Computed values

| Compound | Space group | Method | Remark | ΔE_f [eV/atom] |
|---|---|---|---|---|
| ordered AlAs0.2Sb0.8 | Imm2, No. 44 | PBEsol | - | -0.17 |
| Ag6AsPSe8 | Pm | r2SCAN | - | -0.14 |
| CrWB8 | Pmmm | WC | doubtful: it includes the strain energy of another functional's geometry | -0.22 |
| ScRuPtSn | I-4m2, No. 119 | optB88-vdW | doubtful: it includes the strain energy of another functional's geometry | -0.61 |
| VFe2Pt3 | P4/mmm, No. 123 | r2SCAN | - | -0.43 |
| Y2AgSe | Cmcm, No. 63 | optB86b-vdW | doubtful: it includes the strain energy of another functional's geometry | -1.11 |
| Fe3CoNi2Ge3 | Amm2 | SevenNet-l3i5 (machine-learned potential) | - | -0.19 |
| CsLiTiF6 | P312, No. 149 | PBEsol | - | -3.29 |
| ordered Zr0.25Ti0.75Te3 | Cm, No. 8 | LDA | doubtful: it includes the strain energy of another functional's geometry | -0.56 |
| BaMg2AuAg | I4mm | r2SCAN | - | -0.43 |
| ordered Ba0.5Sr0.5TlI3 | R3, No. 146 | MS2 | doubtful: it includes the strain energy of another functional's geometry | -1.44 |
| Mg4In3Ga | P4/mmm | r2SCAN | - | -0.13 |
| ordered Al0.125In0.125Ga0.75As0.25Sb0.75 | Cm, No. 8 | PET-MAD-S 1.6 (machine-learned potential) | - | -0.24 |
| ordered Sr0.5Ca0.5LaAgTe3 | Pm, No. 6 | WC | doubtful: it includes the strain energy of another functional's geometry | -1.25 |
| Zr5AgIn4 | P4/mmm, No. 123 | PBEsol | - | -0.34 |
| Au6CuIn2 | P42/mnm, No. 136 | PBEsol | - | -0.12 |
| Ni6Cu3Sn2Sb | P-3m1 | r2SCAN | - | -0.09 |
| Ba4LiAg3Cu4As8 | I-42m, No. 121 | r2SCAN | - | -0.67 |
| Zr3GeSi | Cmmm, No. 65 | LDA | doubtful: it includes the strain energy of another functional's geometry | -0.92 |
| Ta2Co3Si | P63/mmc, No. 194 | r2SCAN | - | -0.41 |
| Mo3Al2C | P4132 | LDA | doubtful: it includes the strain energy of another functional's geometry | -0.21 |
| In3Ga3SeTe5 | Cm | r²SCAN+D3(BJ) | - | -0.45 |
| Ru2Co3Ni9Zn2 | Fmm2 | PBEsol | - | 0.00 |
| Sr2Ag3GaAl4 | P-4m2, No. 115 | PET-MAD-S 1.6 (machine-learned potential) | - | -0.31 |